At the DFT (PBEsol) level, alpha-NiS [P63/mmc] (-0.8% uniaxial strain along [1-100]) shows a lattice constant a of 3.390 Å, a lattice constant c of 5.081 Å, a density of 5.921 g/cm³, a mean distance to the nearest neighbour of 2.329 Å, a shortest distance from Ni to its first shell of neighbours of 2.329 Å and a longest distance from Ni to its first shell of neighbours of 2.540 Å. Measurements on unstrained NiS (NiAs type, P63/mmc) find a density of 5.5 g/cm³. Measurements on unstrained NiS (β, B8, P63/mmc) find a = 3.42, c = 5.3 Å. According to DFT (PBEsol), rocksalt tantalum monocarbide ((001) in-plane biaxial strain of +1.6%) has a phonon-limited resistivity at 300 K of 18.0 μΩ cm. In the lab, unstrained TaC (NaCl type, Fm-3m) shows a resistivity of 30 μΩ cm. According to DFT (PBE), monoclinic ZrO2 [P21/c] (at 6 GPa) (remark: doubtful) has a hole mass (harmonic mean over directions) of 3.410 m_e. At the hybrid DFT (HSE06) level, 3C-SiC [F-43m] shows a theoretical band gap of 2.26 eV. Measurements on it find a band gap of 2.3 eV (β, sphalerite, 298 K).